{"formula": "Al3Ga2In2N7", "sg": "Cm", "case": "magnesium replacing aluminum (MgAl) (site 3 of 3), 1/6 substitution", "xc": "DD-r²SCANH", "remark": "doubtful", "total magnetization of the cell [Bohr magnetons]": 1}
{"formula": "ordered AgAlS0.5Te1.5", "sg": "C2", "case": "bromine replacing sulfur (BrS), 1/4 substitution", "xc": "HSE", "theoretical widest band gap in the vicinity of the Fermi level [eV]": 1.816, "theoretical highest occupied to lowest unoccupied eigenvalue gap [eV]": 0.000}
{"formula": "HfZrVS6", "sg": "R3", "case": "neutral Hf vacancy, 36-atom cell", "xc": "rVV10", "remark": "doubtful: the average over energy may be far from the value at the Fermi level itself, and can even change the other way", "density of states within about 0.4 eV of the Fermi energy [states/eV per atom]": 0.244}
{"formula": "NbRuTa", "sg": "Fmm2", "xc": "r²SCAN", "bulk modulus B_0 [GPa]": 238}
{"formula": "V6FeIr", "sg": "Pm-3", "case": "neutral Fe-on-V antisite, 32-atom cell", "xc": "r²SCAN", "remark": "doubtful", "density of states within about 0.4 eV of the Fermi energy [states/eV per atom]": 0.774, "spin polarization near E_F [%]": 7.45, "largest on-site spin moment [Bohr magnetons]": 2.288}
{"formula": "LaMgNi2P2", "sg": "P-3m1", "case": "zinc replacing magnesium (ZnMg), 1/4 substitution", "xc": "DFT-LDA", "remark": "doubtful: it includes the strain energy of another functional's geometry", "substitutional energy [eV]": 0.74}
{"formula": "HfNb2Te6", "sg": "C2/m", "case": "nanosheet, 2-layer-thick film", "xc": "r²SCAN+D3(BJ)", "density of states within about 0.2 eV of the Fermi energy [states/eV per atom]": 0.605}
{"formula": "CdZnGeO4", "sg": "Cmcm", "xc": "DD-RSH-CAM", "theoretical widest band gap in the vicinity of the Fermi level [eV]": 4.687, "theoretical highest occupied to lowest unoccupied eigenvalue gap [eV]": 4.687}
{"formula": "AlAs3In2", "sg": "Cm", "case": "germanium replacing aluminum (GeAl), 1/5 substitution", "xc": "r²SCAN", "lattice parameter along the a axis [angstrom]": 7.326, "b-axis lattice constant [angstrom]": 12.70, "unit-cell parameter c [angstrom]": 4.222, "⟨d⟩ from the doped site to its 4 NNs [angstrom]": 2.516, "volume change per atom [%]": 1.272}
{"formula": "Nb2CoNi3", "sg": "P63/mmc", "case": "(10-10) surface, 4.1 Å film", "xc": "PBEsol+DMFT", "largest screened d-shell local moment in the paramagnetic phase [Bohr magnetons]": 0.434, "largest unscreened (instantaneous) d-shell local moment [Bohr magnetons]": 1.776, "quasiparticle mass enhancement": 1.497}
{"formula": "CrN4Ti3", "sg": "Pmmm", "xc": "r²SCAN", "lattice parameter along the a axis [angstrom]": 2.989, "b-axis lattice constant [angstrom]": 4.212, "unit-cell parameter c [angstrom]": 5.937}
{"formula": "AlCu5P", "sg": "P4/mmm", "case": "neutral interstitial hydrogen atom (H_i), supercell of 28 atoms", "xc": "r²SCAN", "maximum host-atom displacement Δr_max [angstrom]": 0.093}